Within r2SCAN+rVV10, anatase-phase TiO₂ with 1 La substituted for Ti and 1 Li inserted interstitially in a cell of 8 formula units (lowest arrangement found, stress-free, space group P1) (remark: not checked against measurements) is found to have a shortest lattice constant of 3.801 Å, a middle lattice constant of 3.891 Å, a longest lattice constant of 10.228 Å, a volume per formula unit of 37.81 Å³ and a largest displacement from an ideal site of 0.82 Å.
A (301) slab of Al₂Cu (#140) (outer planes as cut: Al/Al/Cu/Al at depths of 0.0/0.1/0.5/0.9 Å, axes: 6.0 × 6.0 × 4.9 Å) was studied in optB88-vdW//rev-vdW-DF2 (remark: not checked against measurements), where its surface energy (at mid-range chemical potentials) equals 1.26 J/m2.